First-principles data

- H-terminated Si0.5Ge0.5(100)-(2×1) (one H per dimer atom), band of the symmetric C-H stretch of CH2 bonded to C and N (one mode per cell) at the reacting site after the step Si-H* + Hf(NEtMe)4 → Si-Hf(NEtMe)3* + HNEtMe, 1.2 nm² cell: r2SCAN+rVV10 (remark: one random arrangement of the alloy; the product may have lower forms) harmonic wavenumber 2906 cm-1, anharmonic wavenumber (Morse estimate) 2770 cm-1, harmonic wavenumber with D in place of H 2111 cm-1